First-principles data

Q: What does HSE06 give for the (La_Hf + W_Hf) complex in monoclinic HfO2 in #14 (charge -2, spin 3/2, about C1 symmetry, nucleus: Hf with 7 O at 2.01 to 2.25 Å, 3.87 Å from the atom with the most spin) (remark: hardly checked against measurements for such a metal; the isotropic part lacks core polarization)?
A: The isotropic component of the ¹⁷⁷Hf hyperfine tensor is 5.06 MHz and the ¹⁷⁷Hf anisotropic hyperfine parameter b (A∥ = a + 2b) is -0.33 MHz.

Task: estimate the PBEsol on HSE06 geometries result for La on Zr's site next to Ta on Hf's site in HfZrO4 in Pc (polar orthorhombic phase, Hf and Zr in alternate (001) planes, charge +1, spin 1/2, about C1 symmetry, nucleus: Hf with 7 O at 2.01 to 2.33 Å, 2.08 Å from the atom with the most spin) (remark: a lower, rearranged state exists; the isotropic part lacks core polarization).
Answer: isotropic component of the ¹⁷⁷Hf hyperfine tensor -16.1 MHz and ¹⁷⁷Hf anisotropic hyperfine parameter b (A∥ = a + 2b) -0.79 MHz

Task: estimate the r2SCAN on HSE06 geometries result for Hf on Al's site next to a vacancy of Al in α-Al2O3 in R-3c (charge -3, spin 1/2, about C1 symmetry, nucleus: Hf with 6 O at 1.91 to 2.26 Å, part of the defect and with the most spin) (remark: hardly checked against measurements for such a metal; the orbital term is left out, and may be large; the isotropic part lacks core polarization).
Answer: isotropic component of the ¹⁷⁷Hf hyperfine tensor -114 MHz and ¹⁷⁷Hf anisotropic hyperfine parameter b (A∥ = a + 2b) -17.2 MHz